Simulation summary

r2SCAN ΔSCF on r2SCAN+rVV10 geometries predicts that a C atom (in C9H24N3Zr; bonded to 2 H, N and C; C-N 1.45 Å, C-C 1.53 Å; one of 2 alike) of reacted Zr(NEtMe)4 (split into C9H24N3Zr (on O and Si) and C3H8N (on Si)) on dried amorphous SiO₂ surface with strained, exposed Si and a free OH density of 1.4 nm⁻² (adsorbed at a surface density of 0.69 × 10¹⁴ per cm²) (remark: its lab check passed, but had no case like this; one small patch, and a learned potential made the glass; the surface is metastable, as it has a lower form; other products may be lower) has a C 1s core-electron binding energy (CEBE) from the adsorbate-free substrate's vacuum level on a scale anchored to one measured line of 291.18 eV.

PBEsol ΔSCF on r2SCAN+rVV10 geometries gives a C atom (in C2H7HfO3; bonded to 3 H and O; one of 2 alike) of the adsorbed product of the step O-Hf(OMe)3* + H2O → O-Hf(OH)(OMe)2* + MeOH (earlier: Hf(OMe)4 monomer binds at O-H and loses OMe as MeOH) on hydroxylated (1̄11) face of monoclinic-phase HfO₂ bearing 2.3 terminal and 2.3 bridging OH groups per square nanometer (adsorbed at a surface density of 0.76 × 10¹⁴ per cm²) (remark: its lab check passed, but had no case like this; the product may have lower forms) a C 1s core-electron binding energy (CEBE) from the adsorbate-free substrate's vacuum level on a scale anchored to one measured line of 291.16 eV.